Computed values

In4AlN2Sb3 (R3m) by DFT (r2SCAN) → unit cell dimension a 4.090 Å, c lattice constant 52.26 Å, crystallographic density D_x 5.787 g/cm³, mean nearest-neighbor separation 2.368 Å